Calculated properties

Mo<sub>3</sub>S<sub>3</sub>Br (R-3) by r2SCAN => second-largest principal plasma energy ħω_p as a fraction of the largest 1, solar absorptance of a flat surface 62 %, visible light transmittance of a film 200 nm thick 0.00 %, −ε′/ε″ (555 nm) 0.00, reflectance (555 nm) 39 %, reflectivity difference ΔR between polarisations at λ = 555 nm 1 points
PtSr<sub>2</sub>As<sub>2</sub> (C2/m) by r2SCAN => second-largest principal plasma energy ħω_p as a fraction of the largest 0.43, solar absorptance of a flat surface 60 %, visible light transmittance of a film 200 nm thick 0.00 %, −ε′/ε″ (555 nm) 0.00, reflectance (555 nm) 34 %, reflectivity difference ΔR between polarisations at λ = 555 nm 23 points